DFT-r2SCAN gives a neutral missing Si atom in C54 TiSi2 [Fddd, no. 70] (under +2.4% of biaxial strain in the (001) plane, 36-atom cell, Si-rich) (remark: doubtful: it includes the strain energy of another functional's geometry) a formation energy of 2.37 eV.
DFT-PBE gives a neutral missing Ag atom in chalcopyrite AgGaS2 [I-42d, no. 122] (32-atom cell, from the pure elements) a formation energy of 1.01 eV.
DFT-PBE gives a neutral native Ga interstitial in MnGa4 intermetallic [Im-3m, no. 229] (30-atom cell, Mn-rich) a formation energy of 1.69 eV.
DFT-PBEsol predicts that a neutral missing O atom (site 2 of 4) in CaZrTa2O8 (calcium zirconium tantalum oxide) [C2, no. 5] (24-atom cell, from the pure elements) (remark: doubtful) has a formation energy of 5.90 eV.
PET-MAD-S 1.6+D3(BJ) (machine-learned potential) gives a neutral P vacancy in NbP [I41md] (36-atom cell, P-rich) a formation energy of 4.07 eV.
DFT (LDA) predicts that a neutral Si vacancy in SnSi2Ge3 [I-4m2] (under +1% of biaxial strain in the (001) plane, 54-atom cell, from the pure elements) (remark: doubtful) has a formation energy of 1.97 eV.
DFT-PBEsol gives neutral antisite Sc on the Ga sublattice (site 1 of 2) in Sc3InGa2N6 (scandium indium gallium nitride) [Cm, no. 8] (24-atom cell, from the pure elements) a formation energy of -3.79 eV.
PET-OMat-S (machine-learned potential) gives a neutral missing Si atom (site 1 of 2) in GeSi5N8 [I-4, no. 82] (28-atom cell, from the pure elements) a formation energy of 10.11 eV.
DFT-r2SCAN predicts that a neutral O interstitial in TiMoAl6 intermetallic [C2/m, no. 12] (24-atom cell, from the pure elements) has a formation energy of -1.96 eV.
rev-vdW-DF2 gives neutral antisite Mo on the Se sublattice (site 1 of 2) in Mo2SSe2Te [P3m1, no. 156] (24-atom cell, from the pure elements) a formation energy of 4.56 eV.
SCAN predicts that a neutral missing Al atom in Al4AsP3 [P-43m, no. 215] (32-atom cell, from the pure elements) (remark: doubtful: it includes the strain energy of another functional's geometry) has a formation energy of 5.21 eV.
PET-MAD-S 1.6 (machine-learned potential) gives a neutral missing Nb atom in Zr2NbMoN4 (zirconium niobium molybdenum nitride) [Pmm2, no. 25] (32-atom cell, from the pure elements) a formation energy of 0.48 eV.
DFT-r2SCAN predicts that neutral antisite Fe on the Pd sublattice in L12 Pd3Fe (32-atom cell, Pd-rich) (remark: doubtful: it includes the strain energy of another functional's geometry) has a formation energy of 0.65 eV.
DFT-PBEsol gives a neutral missing La atom (site 2 of 5) in La5YO9 (lanthanum yttrium oxide) [P3m1, no. 156] (45-atom cell, from the pure elements) (remark: doubtful: it includes the strain energy of another functional's geometry) a formation energy of 12.74 eV.
DFT (LDA) predicts that a neutral B interstitial in NiCo2Ge2 [P3m1] (30-atom cell, from the pure elements) has a formation energy of 0.27 eV.
DFT-PBEsol gives neutral antisite As on the Sb sublattice (site 1 of 2) in Ga5P2AsSb2 [Cm, no. 8] (30-atom cell, from the pure elements) a formation energy of -0.46 eV.